Computed values

A substitutional Ti impurity at the W site in 2H-tungsten disulfide (2H polytype, at the measured lattice, charge 0, atom: Ti with 6 S at 2.40 Å, part of the defect) was studied in r2SCAN ΔSCF (remark: such values missed their lab check, which had only other elements), where its initial-state part of the Ti 2p shift (relative to Ti on W's site at charge -2) equals 1.04 eV.